| formula | system | theory | remark | Ga 2p3/2 binding energy (referenced to the vacuum level of the adsorbate-free surface, calibrated to one measured line) [eV] |
|---|---|---|---|---|
| adsorbate-free β-Ga₂O₃(010) | surface Ga atom (bonded to H and 3 O; level with the adsorbate-free surface's top heavy atom) beside reacted SiH(NMe2)3 (split into C4H12N2Si (on Ga and O), H (on Ga) and C2H6N (on Ga)), coverage 0.73 per nm² | HSE06 ΔSCF on r²SCAN+rVV10 geometries | its lab check passed, but had no case like this; the surface is metastable, as it has a lower form; its calibration, in a metal, may not carry over; other products may be lower | 1122.17 |
| bare GaN(10-10) | surface Ga atom (bonded to 3 N, and to Cl of the adsorbate; 0.1 Å below the adsorbate-free surface's top heavy atom; one of 2 alike) beside intact adsorbed HfCl4, coverage 1.01 per nm² | HSE06 ΔSCF on r²SCAN+rVV10 geometries | its lab check passed, but had no case like this; its calibration, in a metal, may not carry over | 1122.57 |
| bare GaAs (110) substrate | surface Ga atom (bonded to 3 As, and to C of the adsorbate; 0.3 Å below the adsorbate-free surface's top heavy atom) beside intact adsorbed AlMe3, coverage 0.74 per nm² | PBEsol ΔSCF on r²SCAN+rVV10 geometries | its lab check passed, but had no case like this; its calibration, in a metal, may not carry over | 1121.33 |